Calculated properties

Al9FeMg (P63/mmc, #194) by r2SCAN => density of electronic states at εF 0.42 per eV per atom